First-principles data

Formula & System & Functional & Remark & Average bulk-based EA of the two surfaces [eV] \\
\hline
freestanding Hf$_{0.5}$Zr$_{0.5}$O$_{2}$ membrane with ($\bar{1}$01) faces and 8 cation layers, derived from the monoclinic P21/c polymorph & ordered in alternate Hf and Zr planes, 2×1 simulation cell, zero adsorbate coverage & r2SCAN+rVV10 & not checked against measurements; the k-mesh can miss a band edge & 2.44 \\
freestanding ZrO$_{2}$ membrane with (110) faces and 8 cation layers, derived from the monoclinic P21/c polymorph & before adsorption & one-shot HSE06 on r2SCAN+rVV10 orbitals and geometries & not checked against measurements; the k-mesh can miss a band edge & 1.50 \\
antipolar o-HfO$_{2}$ (001) film (Pbca, freestanding, 5 cation layers thick) & 10.0 x 5.2 x 5.0 Å reference cell for hkl, uncovered surfaces & one-shot HSE06 on r2SCAN+rVV10 orbitals and geometries & not checked against measurements; the k-mesh can miss a band edge & 2.43 \\